Crystal & Symmetry & Functional & Result \\
\hline
Bi₂EuK₃S₆ & C2/m, #12 & MACE-MPA-0 (machine-learned potential) & arithmetic mean of the Voigt and Reuss shear moduli 22.98 GPa; Young's modulus (Voigt–Reuss–Hill average) 56.59 GPa; Poisson's ratio (Hill) 0.231; longitudinal wave velocity of the polycrystalline aggregate 3.883 km s⁻¹; polycrystalline transverse sound velocity 2.295 km s⁻¹; elastic-constant Debye temperature T_D 249.6 K \\
PCl₃ & P6₃, #173 & DFT-LDA & arithmetic mean of the Voigt and Reuss shear moduli 5.66 GPa; Young's modulus (Voigt–Reuss–Hill average) 14.65 GPa; elastic tensor component C11 18.78 GPa; elastic tensor component C12 6.87 GPa; elastic tensor component C13 10.10 GPa \\